r2SCAN+rVV10 predicts that CoMnNiPt (space group P4mm, no. 99) has a density of states within about 0.4 eV of the Fermi level of 0.710 states/eV per atom, a spin polarisation near the Fermi level of -56.21 % and a largest spin moment on one atom of 3.765 μB.

DFT-PBE predicts that AuPt (space group P4/mmm, no. 123) ((1+1) SL) (remark: doubtful) has a density of states within about 0.4 eV of the Fermi level of 0.835 states/eV per atom.